Formula	Method	Remark	Adatom migration barrier for hopping in the most favorable direction [eV]
a single W adatom on Cu(100) with a quarter monolayer of S	PBEsol	not checked against measurements; the adatom is metastable, as it's lower once it enters or rearranges the surface; it may sink or react before it hops; the added element's arrangement is assumed	1.202
a single Au adatom on monolayer 1T-ZrS2	rev-vdW-DF2	the same calculation in r2SCAN+rVV10 missed its lab check on barriers	0.245
a single Ni adatom on Ir(111) under 3% of biaxial tension	r2SCAN+rVV10	not checked against measurements	0.362
a single H adatom on Al(100)	RPBE	the same calculation in r2SCAN+rVV10 missed its lab check on barriers	0.202
isolated Co adatom on Ta(110) with 25% Zr in the top layer	RPBE	not checked against measurements; functionals disagree on its spin; the added element's arrangement is assumed	1.009